Computed values

monoclinic zirconium dioxide (P2_1/c), lanthanum-nitrogen pair (La_{Zr}–N_{O}), charge +1, spin 1/2, on the O site with 3 Zr at a mean 2.09 Å, about C1 symmetry, nucleus: Zr with 6 O at 2.06 to 2.29 Å and 1 N at 2.31 Å, 2.31 Å from the atom with the most spin by hybrid DFT (HSE06) (remark: the isotropic part is numerically unsure by about 3 MHz; the isotropic part lacks core polarization) => isotropic ⁹¹Zr hyperfine coupling a 9.85 MHz